Calculated properties

orthorhombic Hf3NbTa4Ge4 (hafnium niobium tantalum germanide) (Amm2, no. 38) was studied in rev-vdW-DF2 (remark: doubtful: it includes the strain energy of another functional's geometry), where its enthalpy of mixing ΔH_mix from the I4/mmm end members HfTaGe and NbTaGe equals -10.62 meV/atom.